formula; space group; case; method; atomic volume [Å3/atom]
Zn₄Se₃Br₂; #119; -; r2SCAN+rVV10; 24.5
Pt₃AuHgIn; #12; -; r2SCAN; 17.2
cubic Zr2C; Fd-3m; no spin; r2SCAN; 17.5
GeTa2O6; Cc; -; r2SCAN; 12.7
WReCo₂B₂; #31; -; r2SCAN; 9.9
HfMo2O8; P-31c; -; r2SCAN+U; 16.1
K6Na6C28H9; P3; -; r2SCAN+rVV10; 12.9
Na5PS4Br2; Amm2; -; r2SCAN+rVV10; 24.6
Bi₁₂MnGa₁₁O₄₈; #65; -; HSE06; 11.7
Li3LaN2; Ia-3; -; r2SCAN; 13.2
BaSrCoUO6; P42/n; -; r2SCAN+U; 14.3
Nb₇TcB₈O₃₂; #121; -; r2SCANh; 8.8